{"formula": "anatase TiO2", "sg": "I41/amd", "case": "N on O's site next to N on O's site, charge -1, spin 1/2, about C1 symmetry, nucleus: O with 3 Ti at 1.92 to 2.00 Å, 2.75 Å from the atom with the most spin", "xc": "r2SCAN on HSE06 geometries", "remark": "this charge is never the stable one; in a test radical the isotropic part was over 25% off the all-electron value", "isotropic ¹⁷O hyperfine coupling a [MHz]": -11.1, "axial ¹⁷O hyperfine coupling b (A∥ = a + 2b) [MHz]": -6.35}
{"formula": "Pb2ZrTiO6", "sg": "R3m", "case": "interstitial Co", "xc": "DFT (r2SCAN)", "remark": "a lower state may be missing; this charge state isn't settled", "local moment on the Co atom (charge +7, in its PAW sphere) [μB]": 1.96, "local moment on the Co atom (charge +5, in its PAW sphere) [μB]": 1.44, "local moment on the Co atom (charge +3, in its PAW sphere) [μB]": 1.64, "local moment on the Co atom (charge +2, in its PAW sphere) [μB]": 0.86, "local moment on the Co atom (charge 0, in its PAW sphere) [μB]": 1.28}
{"formula": "the aqueous cleavage of the Mo-O bond of MoO2(OH)-OMoO2OH (a cluster model of MoO3) by H2SO4", "case": "3 further explicit waters, etchant at 1 mol/L, its parts already together, a path on which the metal first binds the new group", "xc": "PBE0-D3(BJ)/SMD//B3LYP-D4", "remark": "this method missed its lab check; the metal has fewer neighbors than in many solids, so may react far more easily than its film; the metal may hold too few waters; ωB97M-V's barriers on metals are below measured ones; forms with a further bridge, which can be much lower, were left out", "Gibbs energy barrier at 25 °C (largest rise from the reactants or any minimum reached first) [kJ/mol]": 53.6, "log10 of the Eyring rate per bond in s⁻¹ (25 °C, 1 mol/L of preassociated etchant)": 3.4}
{"formula": "Al0.25Ga0.75N capped with Si3N4 on its polar surfaces", "case": "Ga atom (bonded to 3 N at 1.87 to 2.10 Å and 1 Si at 2.47 Å; 1.8 Å from the defect's centre; 1.1 Å into the Al0.25Ga0.75N from the interface at the N face (000-1) of Al0.25Ga0.75N) at an N vacancy (charge -1; 0.8 Å into the Al0.25Ga0.75N from the interface at the N face (000-1) of Al0.25Ga0.75N) in a stack", "xc": "r2SCAN ΔSCF on HSE06 geometries", "remark": "atoms' shifts narrowly missed their lab check; one small model of the interface", "core-level Ga 2p binding-energy shift (relative to the mean line inside the Al0.25Ga0.75N without the defect) [eV]": -0.86}
{"formula": "CuPd", "sg": "Pm-3m", "case": "(110)[1-11] shear loading, all other σij = 0", "xc": "DFT (r2SCAN)", "remark": "past the first instability in r2SCAN", "distance between the Cu-Cu neighbours that the load stretches most (at 12.2% shear strain) [Å]": 3.250, "distance between the Cu-Cu neighbours that the load stretches most (at 14% shear strain) [Å]": 3.304}
{"formula": "isolated O adatom on Au(111)", "xc": "DFT (PBEsol)", "remark": "the same calculation in r2SCAN+rVV10 missed its lab check on barriers", "hopping diffusion barrier in the easiest direction [eV]": 0.503}
{"formula": "OH-terminated MgO(111) (initial bridging hydroxyl density 13.1 nm⁻²) with 9.8 OH/nm² exchanged for F", "case": "surface unit cell of 0.92 nm²", "xc": "HSE06//r2SCAN+rVV10", "highest occupied level of the slab's upper half (relative to vacuum) [eV]": -7.62}
{"formula": "isolated Al adatom on Mg(0001)", "xc": "transition-state theory on r2SCAN+rVV10", "remark": "this method missed its lab check on barriers; only a scale, as the barrier is under 3 kT", "rate per path of hopping in the easiest direction (25 °C) [s⁻¹]": 1.1e+12, "rate per path of hopping in the easiest direction (100 °C) [s⁻¹]": 1.3e+12, "rate per path of hopping in the easiest direction (250 °C) [s⁻¹]": 1.5e+12, "rate per path of hopping in the easiest direction (400 °C) [s⁻¹]": 1.7e+12}
{"formula": "bilayer of a-HfO2 on top of a-InGaZn4O7", "case": "Hf atom (bonded to 7 O at 2.01 to 2.71 Å; 2.7 Å from the defect's centre; 3.9 Å into the amorphous HfO2 from the interface) at interstitial H (charge +1; 1.8 Å into the amorphous HfO2 from the interface) in a stack", "xc": "PBEsol ΔSCF on HSE06 geometries", "remark": "atoms' shifts narrowly missed their lab check; one small model of the interface; the frozen core made Hf's shifts 21% too large in test molecules", "core-level Hf 4f binding-energy shift (relative to the mean line inside the amorphous HfO2 without the defect) [eV]": 0.51, "initial-state part of the Hf 4f shift (relative to the mean line inside the amorphous HfO2 without the defect) [eV]": 0.54, "final-state (screening) part of the Hf 4f shift (relative to the mean line inside the amorphous HfO2 without the defect) [eV]": -0.03}
{"formula": "clean GaN(10-10) slab", "case": "surface Ga atom (bonded to 3 N, and to N of the adsorbate; 0.1 Å below the adsorbate-free surface's top heavy atom; one of 2 alike) beside intact adsorbed N2H4, surface coverage 1.01 nm⁻²", "xc": "r2SCAN ΔSCF on r2SCAN+rVV10 geometries", "remark": "its lab check passed, but had no case like this", "core-level Ga 2p3/2 binding-energy shift (relative to the substrate's own line) [eV]": 0.41, "initial-state part of the Ga 2p3/2 shift (relative to the substrate's own line) [eV]": 0.28, "final-state (screening) part of the Ga 2p3/2 shift (relative to the substrate's own line) [eV]": 0.13}
{"formula": "amorphous mixed oxide of indium, gallium and zinc in the atomic proportions 2:1:1", "case": "O atom (bonded to 2 Ga and 2 Zn; 2.30 Å from the defect) at an O vacancy with one H 2.9 Å away (charge -1; as H on metal; the missing O was bonded to 2 In, 1 Ga and 1 Zn; the metals nearest to the vacant site are Ga at 1.6 Å, In at 1.9 Å, Zn at 2.3 Å, In at 2.3 Å and Zn at 3.0 Å)", "xc": "HSE06 on r2SCAN geometries", "remark": "such values missed their lab check; a learned potential made the glass; it may ionize in a larger cell; metals trap two of the electrons, and in HSE06 such forms are almost never as stable as charge +1", "quadrupole coupling C_Q of ¹⁷O [MHz]": 2.02}
{"formula": "alpha-Al2O3", "sg": "R-3c", "case": "Hf on Al's site next to Zn on Al's site, in its lowest form at each charge", "xc": "DFT (r2SCAN)", "remark": "the supercell may bias an open shell's anisotropy; not checked against measurements", "lowest principal value of the elastic dipole (positive if it expands the crystal) (charge +1, Fermi level at the valence band top) [eV]": 20.0, "middle principal value of the elastic dipole (positive if it expands the crystal) (charge +1, Fermi level at the valence band top) [eV]": 23.8, "highest principal value of the elastic dipole (positive if it expands the crystal) (charge +1, Fermi level at the valence band top) [eV]": 26.5}
{"formula": "a-InGaO (In:Ga = 2:1)", "case": "O atom (bonded to 2 In and 1 Ga; 2.57 Å from the defect) at an O vacancy holding one H (charge +1; as H on metal; the missing O was bonded to 4 In; nearest metals In at 2.1 Å, In at 2.1 Å, In at 2.4 Å, In at 2.5 Å and Ga at 3.4 Å)", "xc": "LAK on r2SCAN geometries", "remark": "such values missed their lab check; a learned potential made the glass", "quadrupole coupling C_Q of ¹⁷O [MHz]": 3.83}
{"formula": "the aqueous equilibrium [Ag(H2O)5]⁺ + Br⁻ ⇌ [AgBr(H2O)2] + 3 H2O", "xc": "ωB97M-V/C-PCM//B3LYP-D4 with no outer waters", "remark": "the same calculation in ωB97M-V/SMD missed its lab check; a structure keeps a stray imaginary mode", "log10 of the binding constant at 25 °C": 9.0}
{"formula": "an O vacancy near the interface of SiO2 on the polar faces of Al0.25Ga0.75N", "case": "3.0 Å into the amorphous SiO2 from interface 1, the metal face, (0001), of Al0.25Ga0.75N against SiO2, total charge 0, reaction: Si-Si + H2 → Si-H + H-Si", "xc": "HISS", "remark": "one path at one site in one model; an end point may not be fully relaxed; not checked against measurements", "forward barrier [eV]": 0.64, "reverse barrier [eV]": 2.18, "reaction energy (final less initial state) [eV]": -1.54}
{"formula": "amorphous HfO2 with a surface OH density of 6.7 nm⁻²", "case": "band of the O-H stretch of OH bonded to Hf and Mo (one mode per cell) at the reacting site after the step O-H* + MoO2Cl2 → O-MoO2Cl* + HCl, 1.2 nm² supercell", "xc": "rev-vdW-DF2", "remark": "such values missed their lab check in r2SCAN+rVV10; one small patch, and a learned potential made the glass; the product may have lower forms", "harmonic wavenumber [cm-1]": 3581}
{"formula": "Ge(111) with a full layer of F, one on each top Ge atom", "case": "etch step (*Ge)3GeF + H2O(g) → (*Ge)3Ge(OH) + HF(g) (H2O replacing F), surface unit cell of 1.25 nm²", "xc": "r2SCAN+rVV10", "zero-point correction to the activation barrier (from the adsorbed state) [eV]": -0.02, "zero-point correction to the transition-state energy (relative to the separated reactants) [eV]": 0.06, "zero-point correction to the adsorption energy before reaction [eV]": 0.08, "zero-point correction to the reaction energy (from the separated reactants to the separated products) [eV]": -0.02}
{"formula": "amorphous mixed oxide of indium, gallium and zinc in the atomic proportions 1:1:4", "case": "O atom (bonded to 2 In and 2 Zn; 3.14 Å from the defect) at an O vacancy (charge 0; the missing O was bonded to 1 In and 3 Zn; nearest metals Zn at 1.5 Å, Zn at 1.6 Å, Zn at 1.6 Å, In at 2.4 Å and Zn at 3.6 Å)", "xc": "HSE06 on r2SCAN geometries", "remark": "such values missed their lab check; a learned potential made the glass", "quadrupole coupling C_Q of ¹⁷O [MHz]": -1.59}
{"formula": "SiO2 on the {0001} faces of 4H-SiC", "case": "added N atom (bonded to 2 H at 1.01 to 1.02 Å and 1 C at 1.38 Å; 0.7 Å into the amorphous SiO2 from the interface at the C face (000-1) of 4H-SiC) at a C dangling bond (backed by three Si) with added NH2 (charge +1; spin moment 1 μB; 0.6 Å into the amorphous SiO2 from the interface at the C face (000-1) of 4H-SiC) in a stack", "xc": "hybrid DFT (HSE06)", "remark": "one small model of the interface", "intrinsic-atomic-orbital (IAO) charge of N (ground state) [e]": -0.33}
{"formula": "reaction Hf(NH3)Cp2Cl* → Hf(NH2)Cp2Cl* + H* on Hf/N-terminated HfN(100)", "xc": "harmonic transition-state theory on rev-vdW-DF2", "remark": "this method missed its lab check on barriers", "log10 of the forward rate constant in s⁻¹ (200 °C)": 5.3, "log10 of the forward rate constant in s⁻¹ (300 °C)": 6.6, "log10 of the forward rate constant in s⁻¹ (400 °C)": 7.6, "log10 of the backward rate constant in s⁻¹ (300 °C, per site at unit coverages)": -15.2}
{"formula": "(001)-oriented polar orthorhombic ZrO2 (space group Pca2_1) between short-circuited boron-terminated ZrB2(0001) electrodes", "case": "8 cation layers, mismatch taken up by straining the AlB2-type ZrB2, abrupt interfaces, no domain walls, P = 0 taken at cubic fluorite", "xc": "r2SCAN+rVV10", "remark": "the same calculation in HSE06 missed its lab check", "electron barrier (interface that the polarization points toward) [eV]": 2.08, "hole barrier (interface that the polarization points toward) [eV]": 2.38}
{"formula": "ferroelectric Pca2_1 Hf0.5Zr0.5O2(001) film sandwiched between Mo(110) electrodes under short-circuit conditions", "case": "8 cation planes thick, ordered alloy, bcc Mo strained to fit the film, single domain, polarization counted from cubic fluorite, with In in place of all the outermost cations and 1/2 O removed for each outermost cation at its top interface, polarized away from the top interface", "xc": "LDA on r2SCAN+rVV10 geometries", "remark": "not checked against measurements; an interface reacted", "out-of-plane electric field in the film (negative if it opposes the polarization) [MV/cm]": -10.0}
{"formula": "polar orthorhombic (Pca21) HfO2 with Sr on 6.25% of the cation sites and compensating vacancies on 3.12% of the O sites", "case": "film orientation (111), -2% biaxial strain, single quasi-random Hf30Sr2O62 supercell, lowest unconstrained path located for switching 32 formula units", "xc": "DFT-LDA", "remark": "not checked against measurements; the path passes a structure below both polar states", "switching barrier [meV per formula unit]": 20.9}
{"formula": "reaction Cu(dmap)2* → Cu(CH3N(CH3)CH2C(CH3)O)(dmap)* + H* on Al/Cu-terminated θ-CuAl2(101)", "case": "dmap: 1-dimethylamino-2-propoxide", "xc": "harmonic transition-state theory on optB88-vdW//rev-vdW-DF2", "remark": "the same calculation in rev-vdW-DF2 missed its lab check on barriers; the barrier may be far too high, as the path may not begin at the reactant's lowest pose; it probably has a faster way to split", "log10 of the reaction probability per collision from the gas (300 °C)": 0.0}